Calculated properties

Calculations on the band of the bend of OH bonded to Si (the lower in wavenumber of 2 such; one mode per cell) at the reacting site after the step O-SiH3* + H2O → O-SiH2(OH)* + H2 (earlier: SiH3(NiPr2) binds at O-H and loses NiPr2 as HNiPr2) on hydroxylated α-cristobalite SiO₂(101) (single silanols, 4.9 OH/nm²) (cell area 1.6 nm²) with rev-vdW-DF2 (remark: such values missed their lab check in r2SCAN+rVV10; the product may have lower forms) yield a ν̃_harm of 1012 cm^-1.

Calculations on N occupying the oxygen site in underdense a-InGaZnO₄ (ρ = 5.24 g cm⁻³) (on O site, pre-defect bond distances to Ga/In/In = 1.87/2.11/2.15 Å, E_C − E_F = 0, w.r.t. ½N₂ and ½O₂) with HSE06 (relaxed in HSE06) (remark: a learned potential made the glass; not checked against measurements, and a related check on crystals missed; one site in one model) yield an E^f (q = +1) of 5.66 eV, an E^f (q = 0) of 4.64 eV and an E^f (q = -1) of 3.23 eV.